Computed values

formula  symmetry  case  functional  remark  result
gas-phase reaction TeH(NEt2) → Te + HNEt2  -  -  ωB97M-V//PBE0-D3(BJ)  not checked against measurements; spin-orbit coupling is treated only roughly  reaction enthalpy at 298 K 43.4 kJ/mol; Gibbs energy of reaction at 298 K and 1 bar 7 kJ/mol; Gibbs energy of reaction at 500 K and 1 bar -18 kJ/mol; Gibbs energy of reaction at 700 K and 1 bar -43 kJ/mol
gaseous Si5H12⁺  -  doublet, cation of: neopentasilane  ωB97X-D3(BJ)  -  zero-point energy 2.775 eV
VSi$_{2}$  P6$_{2}$22  off-center H_Si  PBEsol + defect scattering theory  not checked against measurements; only the initial slope, as a whole at.% may add far less; another form has nearly the same energy  residual resistivity in the dilute limit (averaged over directions) 36.1 μΩ cm per at.%
one Sb atom on free-standing monolayer 1H-TaS2 with two S vacancies, one in each face and as close as they can be  -  -  rev-vdW-DF2  the same calculation in r2SCAN+rVV10 missed its lab check  binding energy (at its deepest site, against the free atom, positive if bound) 3.32 eV; energy relative to the free atom (at the transition state for passing through) -2.29 eV; energy relative to bulk Sb (at its deepest site) -0.40 eV; energy relative to bulk Sb (at the transition state for passing through) 0.63 eV; energy relative to an adatom on the pristine sheet (at its deepest site) -0.86 eV; energy relative to an adatom on the pristine sheet (at the transition state for passing through) 0.17 eV
Ru  P63/mmc  free-standing 1.76 nm thick (11-20) film, 13 atomic layers, 300 K, current along [0001]  DFT-r2SCAN  not checked against measurements; magnetic here, unlike the bulk, perhaps spuriously; functionals differ widely on its moments  ballistic conductance per width 24.6 G₀/nm; ballistic conductance per cross-sectional area 1.08 ×10¹⁵ S/m²; ratio to the bulk's ballistic conductance per area 0.644; ratio to the bulk's conductivity (at the same constant relaxation time) 0.414; share of the ballistic conductance in the majority spin channel 49 %
Si-I  -  C$_{\mathrm{i}}$-O$_{\mathrm{i}}$ pair, charge 0, Cs symmetry, atom: the defect's C, with 3 Si as neighbours  DFT-r2SCAN  -  single-atom (Einstein) wavenumber (stiffest axis, with all other atoms held) 1052 cm-1; single-atom (Einstein) wavenumber (middle axis, with all other atoms held) 758 cm-1; single-atom (Einstein) wavenumber (softest axis, with all other atoms held) 238 cm-1
buckled-dimer Si$_{0.5}$Ge$_{0.5}$(100)p(2×2) surface without adsorbates  -  C atom (in C2H5; bonded to 3 H and C) of reacted AlEt3 (split into C4H10Al (on Ge) and C2H5 (on Si)), adsorption density 0.82 nm⁻²  HSE06 ΔSCF on r2SCAN+rVV10 geometries  not checked against measurements; one random arrangement of the alloy; other products may be lower  core-level C 1s binding-energy shift (relative to C bonded to 3 H and C in gaseous AlEt3) -1.01 eV
the aqueous cleavage of the Si-C bond of Si(OH)3-CH2SiH3 (a cluster model of SiC or SiCO) by OH⁻  -  3 further explicit waters, etchant at 1 mol/L, associative path  LC-ωPBE-D3(BJ)/SMD//B3LYP-D4  this method missed its lab check; the change with temperature is unreliable  log10 of the Eyring rate per bond in s⁻¹ (80 °C, 1 mol/L of etchant) -4.8
pseudomorphic cobalt on aluminum (110)  -  -  RPBE  the same calculation in r2SCAN+rVV10 missed its lab check on wetting  energy to add 2 monolayers together from the unstrained bulk metal, per cell with one atom in each 0.73 eV
gas-phase dissociative ionization e⁻ + GaMe2F → GaMeF⁺ + CH3 + 2 e⁻  -  -  CCSD(T)//ωB97X-D3(BJ)  not checked against measurements  thermochemical threshold energy at 0 K 10.55 eV
Ge  Fd$\bar{3}$m  Na occupying an interstitial site at a (111) extrinsic fault, charge state +1, relative to its most stable bulk site  PBEsol on rescaled r2SCAN geometries (VASP)  not checked against measurements  site energy (0.4 Å from the fault's middle, beside 4 Ge) -0.034 eV; site energy (3.3 Å from the fault's middle, beside 6 Ge) -0.515 eV
three-coordinated Si dangling-bond site (all three neighbours O) near the interface of SiO$_{2}$ on a Si(001) substrate, interface model 3  -  3.6 Å into the amorphous SiO2 from interface 2, total charge 0, reaction: Si• + HF → Si-F + H  HISS  one path at one site in one model; the released atom ends up bonded, not free; more than one step, with one saddle converged; not checked against measurements  energy of the transition state relative to the neutral dangling bond alone and HF in the gas 0.84 eV
low-density non-crystalline InGaZnO$_{4}$ (mass density 4.75 g/cm³)  -  O atom (bonded to 1 In, 1 Ga and 2 Zn; 3.96 Å from the defect) at an O vacancy (charge 0; the missing O was bonded to 2 In, 1 Ga and 1 Zn; nearest metals Zn at 1.8 Å, Ga at 1.9 Å, In at 2.6 Å, In at 2.6 Å and Ga at 3.3 Å)  DFT-r2SCAN  not checked against measurements; a learned potential made the glass; with the core hole its sign may differ  initial-state O 1s binding-energy shift (relative to its element's mean in the defect-free film) 0.04 eV; initial-state O 1s binding-energy shift (relative to the same atom without the defect) 0.01 eV
bare Ir(111)  -  (dimethylamino)trimethylsilane adsorbed, 1.02 nm² cell  r2SCAN+rVV10  -  molecular adsorption energy (negative if bound) -1.42 eV
ferroelectric LiNbO3  R3c  interstitial P, with the pure elements as reservoirs  r2SCAN with HSE06 band edges  a lower state may be missing; an unsure finite-size correction; not checked against measurements  formation energy with Fermi level in mid gap -3.07 eV; most stable charge with Fermi level in mid gap 5 e
a-InGaZnO (In:Ga:Zn = 4:1:1)  -  O atom (bonded to 3 In; 2.50 Å from the defect) at interstitial H (charge -1; as a hydroxyl; nearest metals In at 2.5 Å, Zn at 2.6 Å, In at 2.7 Å, In at 2.7 Å and In at 3.0 Å)  LAK on r2SCAN geometries  such values missed their lab check; a learned potential made the glass; it may ionize in a larger cell; metals trap two of the electrons, and in HSE06 such forms are almost never as stable as charge +1  quadrupole coupling C_Q of ¹⁷O 3.46 MHz